- NbW2CN2 [Amm2]: DFT-LDA DOS near E_F (about ±0.2 eV) 0.341 states/eV per atom
- LaMgZn2 [Amm2]: rev-vdW-DF2 DOS near E_F (about ±0.2 eV) 0.568 states/eV per atom, average Fermi velocity 3.586 10⁵ m/s
- MgZr2Rh [P4mm], +1.5% [110] uniaxial strain, lateral dimensions fixed: LAK DOS near E_F (about ±0.2 eV) 0.447 states/eV per atom, average Fermi velocity 4.255 10⁵ m/s
- Hf2GaBi3 [P-4m2], -4.5% (001) biaxial strain, out-of-plane dimension fixed: GGA-PBEsol DOS near E_F (about ±0.2 eV) 0.371 states/eV per atom, energy relative to the unstrained structure 70.42 meV/atom, average in-plane stress (tensile positive) -12.11 GPa
- ordered AgZn0.5Cd0.5 [I-4m2]: r2SCAN+D3(BJ) DOS near E_F (about ±0.2 eV) 0.235 states/eV per atom, average Fermi velocity 13.09 10⁵ m/s
- BaInPdCd [R3m]: GGA-PBEsol DOS near E_F (about ±0.2 eV) 0.631 states/eV per atom, average Fermi velocity 4.397 10⁵ m/s, Hill shear modulus 19.20 GPa, isotropic Young's modulus in the Voigt–Reuss–Hill (VRH) scheme 50.45 GPa, single-crystal elastic constant C11 92.52 GPa, single-crystal elastic constant C12 53.17 GPa
- HfMo2SiC4 [P3m1]: GGA-PBEsol DOS near E_F (about ±0.2 eV) 0.375 states/eV per atom, Hill shear modulus 75.63 GPa, isotropic Young's modulus in the Voigt–Reuss–Hill (VRH) scheme 202.3 GPa, single-crystal elastic constant C11 354.6 GPa, single-crystal elastic constant C12 221.3 GPa, single-crystal elastic constant C13 108.0 GPa
- TaMoVCrC2 [P4mm], +2% uniaxial strain along [110], other dimensions held: HSE DOS near E_F (about ±0.2 eV) 0.429 states/eV per atom, energy relative to the unstrained structure 8.721 meV/atom, stress along the uniaxial loading direction (positive for tension) 11.75 GPa